Calculated properties

Within HSE06, Pt adatom on a freestanding GaSe monolayer (remark: the same atoms are lower as another defect; a hybrid suits the metal reservoir poorly; not checked against measurements) is found to have an E^f[D^0] with fcc Pt as the Pt reservoir of 1.63 eV.

Within HSE06 on r2SCAN geometries, an In atom (with a share of the trapped electrons; neighbours O at 2.15, 2.26, 2.27, 2.31 and 2.49 Å; nearest metal Zn at 2.87 Å; 2.91 Å from the defect) at interstitial H (charge -1; as a hydroxyl; nearest metals Zn at 2.3 Å, Zn at 2.4 Å, In at 2.5 Å, Zn at 2.7 Å and Ga at 2.8 Å) in a-InGaZnO (In:Ga:Zn = 5:1:3) (remark: such values missed their lab check, which had only other elements; a learned potential made the glass; the structure isn't a minimum in HSE06; it may ionize in a larger cell; metals trap two of the electrons, and in HSE06 such forms are almost never as stable as charge +1; includes a lasting rearrangement of the glass; the sign means little, as η is near 1) is found to have a QCC C_Q for In-115 of -256 MHz and a η (EFG) of 0.97.

Within LAK on r2SCAN geometries, Ge (Fd-3m) with Be on 0.781% of the Ge sites (3.4×10²⁰ cm⁻³) (periodic array of neutral dopants, at the undoped r2SCAN lattice, no spin-orbit coupling, conduction band edge taken at L) (remark: not checked against measurements) is found to have an energy separation of the Γ valley from the lowest conduction band minimum in the undoped crystal of 0.032 eV, a change in Γ-valley energy upon doping, measured from the conduction band edge of 0.007 eV, an energy of the Δ valley (0.81 of the way from Γ to X) above the conduction band minimum in the undoped host of 0.300 eV and a (E_Δ − E_c)_doped − (E_Δ − E_c)_undoped for the conduction valley at k = 0.81 ΓX of -0.002 eV.

bond scission in SiCl3N(CH3)2* yielding SiCl2N(CH3)2* + Cl* on Si-terminated HfSi(210) (axes chosen so that b < c < a) was studied in RPBE//rev-vdW-DF2 (remark: the reactant is unbound in this method, so this means little), where its activation barrier relative to the adsorbed reactant equals 0.24 eV.

(La, Nb) co-doped monoclinic ZrO2 (P21/c) with 6.25% La and 6.25% Nb on the cation sites (Zr28La2Nb2O64 SQS supercell, one configuration, matched to the polar phase's (001) plane at +2% biaxial strain, own lowest-energy orientation) was studied in LDA (remark: not checked against measurements), where its energy difference from the polar Pca2_1 film, E − E_film(Pca2_1) equals -50.8 meV per formula unit.

Ge on Al's site next to a vacancy of O in α-Al2O3 (R-3c) (net spin 1 μB at charge +2 and 0 μB at charge +1) was studied in r2SCAN (remark: one charge is never the lowest (negative U); such values missed their lab check), where its free-to-bound emission linewidth at 0 K (electron capture in charge state +2) equals 0.65 eV.

Vacancy-mediated Pd diffusion in hexagonal Ta2AlC (P63/mmc) (substitutional on the Al site, paired with V_Al) was studied in RPBE on r2SCAN geometries (remark: the same calculation in r2SCAN missed its lab check), where its activation energy for diffusion with a frozen-in vacancy concentration equals 0.82 eV.

Substitutional Er on the Al site in luzonite Ga0.75Al0.25As (P-43m) (ordered structure, atoms exchanged with the bulk elements) was studied in HSE06 (remark: the guest's 4f shell is frozen; not checked against measurements), where its defect formation energy at mid-gap equals 0.04 eV, its thermodynamically stable charge state at E_F = E_VBM + E_g/2 equals 0.00 e and its defect formation energy at the valence band maximum (q = 0) equals 0.04 eV.

polar orthorhombic ZrO2 (space group 29) with cation-site Tb at 18.8% and compensating O vacancies on 4.69% of the O sublattice (0 GPa, one Zr26Tb6O61 quasirandom supercell, spatially uniform +P to −P switching, tetragonal pathway) was studied in r2SCAN+rVV10 (remark: not checked against measurements; the polar phase is strongly distorted; a more distorted form of the stress-free polar phase is lower; the tetragonal structure is distorted; the reversed state isn't stable), where its E_b to reach the tetragonal phase equals 2.0 meV per formula unit.

Within DD-r2SCAN, an O–B defect pair (O(N)–B(Si)) in β-trisilicon tetranitride (P63/m) (N site surrounded by 3 Si atoms averaging 1.74 Å away, m_tot(q = -1) = 1 μB, m_tot(q = -2) = 0 μB, q = -2 not in its ground-state configuration) (remark: one charge is never the lowest (negative U); the pair isn't bound at some charges; such values missed their lab check) is found to have a vertical electron photoionization energy of the defect in charge state -2 of 2.91 eV and a vertical emission energy for radiative capture of a hole by the defect in charge state -2 of 4.04 eV.

One C atom captured by the Ir monovacancy in tetragonal iridium(IV) oxide (P42/mnm) was studied in RPBE on rescaled r2SCAN geometries (remark: not checked against measurements), where its common logarithm of the vacancy content per matrix atom that puts half of the C in C–vacancy complexes at 100 °C equals -55.3, its common logarithm of the vacancy content per matrix atom that puts half of the C in C–vacancy complexes at 400 °C equals -30.8 and its common logarithm of the vacancy content per matrix atom that puts half of the C in C–vacancy complexes at 800 °C equals -19.4.

Within HSE06 on r2SCAN+rVV10 geometries, HfO2 in the tetragonal P42/nmc phase with 6.25% yttrium and 3.12% molybdenum substitution on the cation sublattice (0 GPa, Hf29Y2MoO64 quasirandom supercell, single configuration) (remark: not checked against measurements) is found to have an offset of the highest occupied level from that of the polar Pca2_1 phase, aligned at the anions of -0.12 eV and an E_CBM − E_CBM(polar Pca21 phase), aligned at the anions of 0.43 eV.

A P–Mg defect pair (P(C)–Mg(Si)) in 4H-carborundum (4H polytype, charge 0, spin 1/2, on the quasi-cubic site of C and the quasi-cubic site of Si, about Cs symmetry, nucleus: C with 3 Si at 1.81 to 1.82 Å and 1 Mg at 2.03 Å, 3.56 Å from the atom with the most spin, mean of 2 alike) was studied in DD-PBE0 on HSE06 geometries, where its isotropic HFCC for ¹³C equals 2.66 MHz, its dipolar part of the ¹³C hyperfine interaction, (A∥ − A_iso)/2 equals 4.14 MHz and its site spin magnetisation (Voronoi-cell integration) equals 0.039 electrons.

Within PBEsol on r2SCAN+rVV10 geometries, a free-standing (100) nanosheet of β-Ga2O3 (C2/m) containing 6 layers of cations (indexed on a 12.2 × 3.0 × 5.8 Å cell, 2×1 cell, bare, doped with 1 Sn for Ga and 1 N for O per 35 Å² cell, dopants in the second cation layer) (remark: the same calculation in r2SCAN+rVV10 missed its lab check) is found to have a segregation energy from the film's middle (negative if favorable) of -0.087 eV per Sn.

thermal ALD of ZrAl3 on Al-terminated D023-ZrAl3(110) from ZrCpCl3, then Al(CH3)2Cl, then H2 (doses: 10 Pa for 2 s then 100 Pa for 10 s then 100 Pa for 10 s, with 5 s purges) was studied in a mean-field microkinetic model on optB88-vdW//rev-vdW-DF2 (worse than guessing on published processes) (remark: this model missed its lab check; the model has no sink for the precursor's carbon, so any that stays limits growth; no growth of ZrAl3, with solid ZrC favoured; that may be false, as this functional puts deposition too far uphill), where its net number of Al atoms deposited per unit area per cycle at 100 °C equals 0.00 atoms/nm², its net number of Zr atoms deposited per unit area per cycle at 100 °C equals 0.00 atoms/nm², its net number of Al atoms deposited per unit area per cycle at 200 °C equals -0.025 atoms/nm² and its net number of Zr atoms deposited per unit area per cycle at 200 °C equals -0.0083 atoms/nm².

the SiHCl3 adsorbate on a Ni/Si-terminated NiSi(010) slab (bulk axes b < a < c) was studied in detailed balance with unit sticking on r2SCAN+rVV10//rev-vdW-DF2 (remark: the same calculation in rev-vdW-DF2 missed its lab check on binding energies; some starts fell apart, so it may be short-lived), where its desorption rate constant at 200 °C, log10(k/s⁻¹) equals 4.2, its desorption rate constant at 300 °C, log10(k/s⁻¹) equals 6.4 and its desorption rate constant at 400 °C, log10(k/s⁻¹) equals 7.9.

Within LC-ωPBE-D3(BJ)/SMD//B3LYP-D4, the aqueous cleavage of the Si-Si bond of Si(OH)3-SiH2BH3⁻ (a cluster model of boron-doped silicon) by OH⁻ (3 extra explicit H2O, [etchant] = 1 M, associative pathway) (remark: this method missed its lab check; continuum solvation is poor at so high a charge) is found to have a Gibbs free energy of the reactant complex relative to the separated reactants at 25 °C of 1.3 kJ mol⁻¹, a first transition-state free energy referenced to the reactants at infinite separation (silicon–oxygen bond formation, 25 °C) of 58.9 kJ mol⁻¹, a Gibbs free energy of the intermediate (adduct) relative to the separated reactants at 25 °C of 43.9 kJ mol⁻¹, a Gibbs free energy of TS2 (Si–Si cleavage and H transfer) relative to the separated reactants at 25 °C of 97.7 kJ mol⁻¹ and a Gibbs free energy of the product complex relative to the separated reactants at 25 °C of -102.6 kJ mol⁻¹.

A vacancy–W defect pair (V(O)–W(Hf)) in baddeleyite-type hafnium(IV) oxide (O site surrounded by 4 Hf atoms averaging 2.20 Å away, m_tot(q = +2) = 2 μB, m_tot(q = +1) = 1 μB, q = +2 not in its ground-state configuration) was studied in r2SCAN, where its ΔQ (+2/+1) equals 3.43 amu^½ Å and its largest single-atom relaxation between charge states +2 and +1 equals 0.15 angstrom.

Within ωB97M-V//r2SCAN+rVV10, the reaction Zr* + 4 F* + 2 CH4(g) → Zr vacancy + ZrF2(CH3)2(g) + 2 HF(g) at a top Zr atom (originally bonded to 6 F; already out on the surface, 6.4 Å from its lattice site) on fluorinated m-ZrO2(-111), F areal density 18.0 × 10¹⁴ cm⁻² (for a reconstructed variant of the surface, lateral cell area 1.33 nm²) (remark: r2SCAN+rVV10 missed its lab check on which materials etch; the surface has many rebuilt forms, and lower ones may exist; the surface is metastable, as it has a lower form) is found to have a total reaction energy per atom removed of 7.30 eV.

a C vacancy with added H near the interface of nitrided SiO2 on the polar faces of 4H-SiC (nitrided SiO2/4H-SiC interface 1 (Si face, (0001)), 3.8 Å into the 4H-SiC) was studied in HISS (remark: one site in one model; the passivant doesn't stay bonded at the defect; the defect moves or rebonds away from this site; the same calculation in HSE06 missed its lab check), where its 0/-1 CTL referenced to the 4H-SiC VBM equals 2.73 eV.

A H–B defect pair (H(i)–B(C)) in cubic carbon (Fd-3m) (spin state with total moment 0 μB for defect charge 0 and 1 μB for defect charge -1) was studied in HSE06 (remark: the pair isn't bound at some charges; other motions may carry the capture; the carrier changes its orbital on the way; one vibration describes it poorly; from an extrapolated curve; such barriers missed their lab check, and real ones can be far lower), where its Marcus barrier for hole capture in charge state -1 equals 0.36 eV.

Within PBEsol, the band of the Si-P stretch of PH2 bonded to Si (mixed with the motion of the slab's own bonds; one mode per cell) at the reacting site after the step PH3(g) → PH2* + H* (at the two atoms of one dimer (bare Si and bare Si)) on clean Si0.75Ge0.25(001)-(2×1) surface (computational cell 2.4 nm² in area) (remark: the product may have lower forms) is found to have a harmonic frequency of 453 1/cm.

A Sr–Nb defect pair (Sr(Zr)–Nb(Zr)) in baddeleyite (zirconium(IV) oxide) (charge -2, spin 1/2, about C1 symmetry, nucleus: Nb with 7 O at 1.94 to 2.29 Å, part of the defect and with the most spin) was studied in DD-PBE0 on HSE06 geometries (remark: transition-metal guests' couplings missed their lab check; the orbital term is left out, and may be large), where its anisotropic hyperfine constant b of ⁹³Nb (A∥ = a + 2b) equals -98.8 MHz.

The reaction Ge-O + NH3 → Ge-NH2 + H-O of one molecule with one Ge-O bond in amorphous GeO2 (at one 1.77 Å bond picked for a low transition state, with the attacked Ge bonded to 4 O, and the leaving O to 2 Ge at an angle of 114° to the bond) was studied in rev-vdW-DF2 on r2SCAN+rVV10 geometries (remark: the same calculation in r2SCAN+rVV10 missed its lab check on reaction energies; a learned potential made the glass), where its overall reaction energy from the free gas molecule and guest-free glass to the product (negative if downhill) equals -0.67 eV.